Q: What does r2SCAN+D3(BJ) give for GeHg2SnO5 [P3m1]?
A: The E_f is -1.01 eV per atom.